Calculated properties

We ran EAM (force field) on NiPtPdAu in Cm and found that its B_0 is 193 GPa. When ordered AlP0.5As0.5 in Pm is calculated with GGA-PBE, the arithmetic mean of the Voigt and Reuss shear moduli is 43.14 GPa, the polycrystalline Young's modulus (Hill) is 108.5 GPa, the Poisson's ratio (Voigt–Reuss–Hill average) is 0.258 and the Vickers hardness (empirical model) is 6.514 GPa. When the (10-10) surface of h-MgO in P63/mmc (15.1 Å film) is calculated with HSE06@PBE, the theoretical band gap is 4.68 eV. Measurements on bulk MgO (rock-salt, Fm-3m) find a band gap of 7.8 eV (approximate). When Al substituting for Si (Al_Si) (next to 4 Ge) in Ge3Si2C in P3m1 (1/8 substitution) is calculated with r²SCAN, the a is 3.667 Å, the unit cell dimension c is 9.303 Å, the mean dopant-site bond length (CN = 4) is 2.369 Å and the ΔV/V (per-atom volumes) is 0.264 %. We ran GGA-PBE on GaAl2H9 in P-3m1 and found that its formation energy from the elements is 0.12 eV per atom. We ran LDA on a 2D sheet of Sn3CdO4 in Amm2 (2 layers thick) (remark: doubtful) and found that its conduction band minimum below the vacuum level is 4.59 eV. When Al substituting for Si (Al_Si) (site 1 of 4) in PtTi2ZrSi4 in Pm (1/16 substitution) is calculated with PET-OMAD-S (machine-learned potential), the substitution energy is 0.15 eV. When rock-salt strontium telluride (110) (7.0 Å thick film) is calculated with GGA-PBEsol, the valence band maximum below the vacuum level is 3.79 eV. We ran GGA-PBE on a neutral missing W atom (v_W) in W2NbSi6 in C2/m (27-atom simulation cell) and found that its mean density of states in a window of roughly ±0.4 eV centred on E_F is 0.274 states/eV per atom. We ran GGA-PBEsol on a (100)-cut slab of NiPdGeSi (≈8-Å-thick layer, indices in the ordered crystal's lattice basis) and found that its mean density of states in a window of roughly ±0.2 eV centred on E_F is 0.442 states/eV per atom. We ran GGA-PBEsol on Cl substituting for O (Cl_O) (site 2 of 4) in calcium orthogermanate (Ca2GeO4) in P21/c (1/16 substitution) and found that its substitution energy is 3.56 eV. When strontium hafnate (SrHfO3) in Pnma is calculated with RPBE (remark: doubtful: it includes the strain energy of another functional's geometry), the formation energy from the elements is -3.11 eV per atom. As measured, it has a formation enthalpy of -3.6969 eV/atom (298 K). We ran GGA-PBE on Al substituting for Si in WSiC2 in R3m (1 in 7) and found that its mean density of states in a window of roughly ±0.4 eV centred on E_F is 0.374 states/eV per atom. When the (110) surface of RuCoGa2 in P4/mmm (8.2 Å film) is calculated with MACE-MPA-0 (machine-learned potential), the surface formation energy is 1.52 J/m^2. When N substituting for O (N_O) in VAgOSe in Pmm2 (dopant: N, 25%) is calculated with GGA-PBEsol, the mean density of states in a window of roughly ±0.4 eV centred on E_F is 0.486 states/eV per atom, the spin polarization around the Fermi energy is 53.41 %, the total spin magnetic moment of the cell is 6.781 Bohr magnetons and the maximum local spin moment is 1.740 Bohr magnetons. We ran GGA-PBEsol on a (11-20)-cut slab of YScN2 (thickness ≈ 8 Å, Al substituted for the outermost Sc) and found that its average nearest-neighbour interatomic distance is 1.998 Å, its thickness t measured between outermost atomic centres is 5.918 Å and its distance from a substituted site to the nearest host atom in the film is 1.843 Å.